Formula, Functional, Remark, Activation energy including any defect formation (along [001]) [eV], Activation energy including any defect formation (along [1-30]) [eV], Activation energy in the easiest direction minus the bulk's [eV], "Activation energy in the easiest direction minus the bulk's, plus the segregation energy [eV]"
Pd grain-boundary diffusion in fcc Cu along the Σ5 (310)[001] symmetric tilt boundary, r2SCAN meta-GGA, this method missed its lab check, 1.40, 1.52, -0.66, -1.14